- Cs2TeF4Br2 (space group No. 139): DFT-PBEsol volume per atom 31.0 A^3/atom
- CuMgTlS2 (space group No. 13), at 1.5 GPa: DFT (r2SCAN) (remark: doubtful: two programs disagree under PBEsol) lattice parameter a 7.207 Å